Computed values

Compound, Symmetry, Case, Method, Remark, Result
rhombohedral Ca4In3, "R-3, no. 148", -, HSE06, -, density of states within about 0.4 eV of the Fermi level 0.397 states/eV per atom
AgCu4In, F-43m, "neutral Ag vacancy, 24-atom cell", r2SCAN+D3(BJ), -, density of states within about 0.4 eV of the Fermi level 0.343 states/eV per atom
rhombohedral Pb2Sn2SeTe3, "R-3m, no. 166", -, HSE06, -, theoretical band gap 0.42 eV
AlB2P2As, I-4m2, "(100) surface, 6.9 Å film", HSE06, -, theoretical smallest direct gap 1.340 eV
tetragonal GaAlBi2, "I-42d, no. 122", "(110) face, d_slab = 6.7 Å", LDA, -, theoretical band gap 0.00 eV
rhombohedral Li2CaAg2As2, "R-3m, no. 166", -, r²SCAN, -, lattice constant a 4.447 Å; lattice constant c 23.05 Å; density 5.294 g/cm³; mean distance to the nearest neighbour 2.687 Å; shortest distance between two atoms 2.601 Å
Ru2Co3, -, "(100) film, about 11 Å thick ({211} on the underlying cubic axes), with Ag for the outermost Ru", GGA-PBEsol, doubtful, mean distance to the nearest neighbour 2.462 Å; height between the outermost atoms 10.46 Å; distance from a replaced site to the nearest atom of the rest of the film 2.662 Å
monoclinic CaCr2O6, "C2/m, no. 12", -, HSE06, -, net magnetic moment 0.22 μB/atom
Zr2Al3, -, "film with its surfaces parallel to the (110) planes, film thickness ~9 Å, {210}-oriented with respect to the parent cubic axes, Zn in place of the outermost Al", HSE06, -, theoretical band gap 0.00 eV
tetragonal Ag2Cu3, "I4/mmm, no. 139", "(001) face, d_slab = 8.7 Å", HSE06, -, theoretical band gap 0.00 eV
Zr4MoIr3, I4/mmm, "Fe substituting for Ir (site 2 of 2), 1 in 12", r²SCAN, -, substitution energy 1.62 eV
monoclinic H2Ti6O13, "C2/m, no. 12", "neutral H monovacancy (V_{H}), supercell size: 42 atoms", HSE06, -, mean outward shift of the defect site's first shell of neighbours 0.162 Å; largest shift of a host atom 0.234 Å